crystal & space group & system & method & result \\
\hline
Mn$_{6}$NiBi$_{2}$ & P-62m, #189 & -1% biaxial strain in the (10-10) plane & rev-vdW-DF2 & density of states within about 0.2 eV of the Fermi level 0.574 states/eV per atom; largest spin moment on one atom 3.608 μB \\
MgGaF$_{5}$ & C2/c, #15 & -1.2% biaxial strain in the (100) plane & GGA-PBEsol & volume 12 Å³ per atom \\
SrCaZr$_{3}$O$_{8}$ & Cm, #8 & - & HSE & energy of formation -3.4 eV per atom \\
PtCo$_{3}$B$_{2}$ & Fmm2, #42 & on the lattice of NiCo3B2 & PBEsol+DMFT & largest lasting moment of a d shell in the paramagnet 0.406 μB; largest instantaneous moment of a d shell 1.456 μB; mass enhancement of the quasiparticles 1.642 \\